Calculated properties

crystal	space group	case	method	remark	result
amorphous-phase In2O3	-	O atom (bonded to 3 In; 3.41 Å from the defect) at an O vacancy holding one H (charge +1; as H on metal; the missing O was bonded to 3 In; nearest metals In at 1.9 Å, In at 2.3 Å, In at 2.4 Å, In at 3.4 Å and In at 4.0 Å)	HSE06 on r2SCAN geometries	such values missed their lab check; a learned potential made the glass	quadrupole coupling C_Q of ¹⁷O 5.21 MHz
monoclinic hafnium oxide	No. 14	Nb–N complex (Nb_Hf–N_i), charge 0, at a 3-fold site of O, C1 symmetry, atom: the defect's N, with 1 O, 1 Nb and 2 Hf as neighbours	r2SCAN	the structure may be metastable in r2SCAN	on-site force constant (stiffest axis, with all other atoms held) 32.6 eV/Å²; on-site force constant (middle axis, with all other atoms held) 16.7 eV/Å²; on-site force constant (softest axis, with all other atoms held) 9.20 eV/Å²
electron-attachment-induced NH2 loss from gas-phase MgBr(NH2) giving MgBr⁻	-	-	ωB97M-V//ωB97X-D3(BJ)	not checked against measurements	thermochemical threshold energy at 0 K 1.89 eV
Pb single atom on freestanding graphene with a one-hexagon pore whose 6 edge atoms are singly passivated by H	-	transition state for permeation through the layer	r2SCAN+rVV10	-	distance from the sheet's mid-plane 0.01 Å; Bader charge of Pb 0.63 e; Hirshfeld moment of Pb 0.00 μB; net spin moment 0 μB; shortest Pb-H distance 2.17 Å; shortest Pb-C distance 2.40 Å